crystal	system	method	remark	shortest distance across the site, Si-Si (charge state +1) [Å]
a regular Si-Si bond near the interface of SiO2 on Si(001) (model 2)	1.9 Å into the Si from interface 1, at a site bonded to 2 O + 2 Si	HSE06	one site in one model	2.73